Simulation summary

Q: What does r2SCAN+rVV10 give for the YScInN3 (010) surface in Imm2 (slab thickness = 7.0 Å) (remark: doubtful: it includes the strain energy of another functional's geometry)?
A: The surface energy is 1.31 J/m².

Q: What does DFT (r2SCAN) give for the NiIn2 (101) surface in I4/mcm (slab thickness = 6.3 Å) (remark: doubtful: it includes the strain energy of another functional's geometry)?
A: The surface energy is 0.82 J/m².

Task: estimate the MACE-MPA-0 (machine-learned potential) result for the (110) surface of YRuBi in F-43m (9.4 Å film).
Answer: surface energy 0.74 J/m²

Q: What does DFT-PBE give for the (001) surface of RuNiGe2 in P21 (14.2 Å film) (remark: doubtful: it includes the strain energy of another functional's geometry)?
A: The surface energy is 1.73 J/m².

Task: estimate the r2SCAN+SOC result for the PdPb2 (101) surface in I4/mcm (slab thickness = 9.1 Å) (remark: doubtful: it includes the strain energy of another functional's geometry).
Answer: surface energy 0.52 J/m²

Task: estimate the MACE-MPA-0+D3(BJ) (machine-learned potential) result for the (001) facet of barium carbonate (BaCO3) in Pnma (slab thickness = 4.4 Å).
Answer: surface energy 0.69 J/m²

In experiments on SiO2 (phase not stated), the mean surface energy is 0.307 J/m² (silica).
Q: What does RPBE give for the (010) facet of silica (SiO2) in Cc (slab thickness = 8.8 Å) (remark: doubtful: it includes the strain energy of another functional's geometry)?
A: The surface energy is 1.61 J/m².

Task: estimate the DFT (LDA) result for the CaHfSi2 (010) surface in Amm2 (slab thickness = 6.0 Å).
Answer: surface energy 1.77 J/m²

Q: What does DFT-PBE give for the (101) facet of indium monotelluride (InTe) in I4/mcm (slab thickness = 8.1 Å) (remark: doubtful: it includes the strain energy of another functional's geometry)?
A: The surface energy is 0.33 J/m².

Q: What does DFT (LDA) give for the (110) surface of rock-salt LaTe in Fm-3m (11.3 Å film) (remark: doubtful: it includes the strain energy of another functional's geometry)?
A: The surface energy is 0.86 J/m².

Q: What does DFT-PBEsol give for the (100) surface of orthorhombic NiGe in Pnma (10.6 Å film)?
A: The surface energy is 2.04 J/m².

Task: estimate the PET-OMAD-S (machine-learned potential) result for the Ru2GaP (001) surface in P21 (slab thickness = 9.7 Å).
Answer: surface energy 1.98 J/m²

Q: What does WC give for the (110) surface of PdNi3 in Pmmm (6.2 Å film) (remark: doubtful: it includes the strain energy of another functional's geometry)?
A: The surface energy is 2.26 J/m².

Q: What does DFT (r2SCAN) give for the (001) facet of manganese phosphide (MnP) in Pnma (slab thickness = 5.8 Å) (remark: doubtful: it includes the strain energy of another functional's geometry)?
A: The surface energy is 1.72 J/m².

Task: estimate the DFT-PBE result for the KLaPdO3 (100) surface in C2/m (slab thickness = 19.6 Å).
Answer: surface energy 0.50 J/m²

Q: What does PET-MAD-S 1.6 (machine-learned potential) give for the γ-lithium aluminate (001) surface (slab thickness = 6.3 Å)?
A: The surface energy is 1.79 J/m².

Q: What does r2SCAN+SOC give for the In2CS (11-20) surface in P3m1 (slab thickness = 3.8 Å) (remark: doubtful: it includes the strain energy of another functional's geometry)?
A: The surface energy is 0.73 J/m².

Task: estimate the WC result for the zincblende aluminum phosphide (110) surface (slab thickness = 7.8 Å) (remark: doubtful: it includes the strain energy of another functional's geometry).
Answer: surface energy 0.97 J/m²

As measured, Al2O3 (phase not stated) has a mean surface energy of 0.905 J/m² (face).
Task: estimate the WC result for the θ-alumina (100) surface in C2/m (slab thickness = 17.4 Å) (remark: doubtful: it includes the strain energy of another functional's geometry).
Answer: surface energy 0.99 J/m²

Task: estimate the PBE+U result for the 2-manganese tetraphosphide (010) surface (slab thickness = 10.8 Å) (remark: doubtful: it includes the strain energy of another functional's geometry).
Answer: surface energy 0.98 J/m²

Task: estimate the DFT (LDA) result for the ScAlN2 (11-20) surface in R-3m (slab thickness = 9.2 Å) (remark: doubtful: it includes the strain energy of another functional's geometry).
Answer: surface energy 2.97 J/m²

Task: estimate the SevenNet-0 (machine-learned potential) result for the RuNi (100) surface in C2/m (slab thickness = 12.5 Å).
Answer: surface energy 2.14 J/m²

Q: What does MACE-MPA-0 (machine-learned potential) give for the (110) surface of MgAg2Cd in Fm-3m (4.7 Å film)?
A: The surface energy is 0.68 J/m².

Q: What does EAM (force field) give for the L11 PtPd (11-20) surface (slab thickness = 8.4 Å)?
A: The surface energy is 2.20 J/m².